bare NiSi (010) substrate (Pnma axes, b < a, c), surface Ni atom (bonded to 5 Si, and to Cl of the adsorbate; level with the adsorbate-free surface's top heavy atom) beside intact adsorbed MoCl5, coverage 0.89 per nm²
functional: r2SCAN ΔSCF on r2SCAN+rVV10 geometries
remark: its lab check passed, but had no case like this; the thin slab distorts; the surface is metastable, as it has a lower form; partly dissociated, with a bond stretched by over 18%; its calibration, in a metal, may not carry over; at best metastable, as a reacted form is lower
core-level Ni 2p3/2 binding energy (from the Fermi level, calibrated to one measured line): 852.61 eV

clean NiAl(110) surface, surface Ni atom (bonded to 6 Al and 4 Ni, and to S of the adsorbate; 0.1 Å above the adsorbate-free surface's top heavy atom) beside intact adsorbed MeSH, coverage 1.08 per nm²
functional: PBEsol ΔSCF on r2SCAN+rVV10 geometries
remark: its lab check passed, but had no case like this
core-level Ni 2p3/2 binding energy (from the Fermi level, calibrated to one measured line): 852.79 eV
core-level Ni 2p3/2 binding-energy shift (relative to the substrate's own line): -0.08 eV